Calculated properties

## hexagonal AlCr4N3 [P6_3/mmc]
MACE-MPA-0 (machine-learned potential) results
average volume per atom: 9.6 Å³ per atom

## cubic Co4FeZr [F-43m], -3.6% biaxial strain parallel to (001), zero out-of-plane strain
PBEsol results
total magnetic moment per atom: 1.14 μ_B/atom

## CoNiInSb [Pmma]
LDA results
total magnetic moment per atom: 0.06 μ_B/atom

## orthorhombic MnO2 [Pnnm], +1.5% biaxial strain parallel to (001), zero out-of-plane strain
PBEsol results
total magnetic moment per atom: 0.00 μ_B/atom

## tetragonal Fe5Nb4Sc [P4/mmm]
MACE-MPA-0 (machine-learned potential) results
G_H: 63.60 GPa
polycrystalline Young's modulus (Hill): 168.1 GPa
elastic constant C11: 250.8 GPa
elastic constant C12: 121.8 GPa
elastic constant C13: 112.1 GPa
elastic constant C33: 224.7 GPa

## trigonal Zr3SSe3Te2 [P3m1]
vdW-DF-cx results
density of states N(E) averaged over approximately E_F ± 0.2 eV: 0.254 states/eV per atom

## Li3NbO4 [I-42m], on the lattice of Li3VO4
PBEsol+DMFT results
calculated band gap E_g: 6.25 eV

## orthorhombic Sc2O3 [Pbca]
GW (G₀W₀@PBE) results
calculated direct band gap: 6.175 eV
expt.: Sc2O3 (Ia-3): band gap = 5.7 eV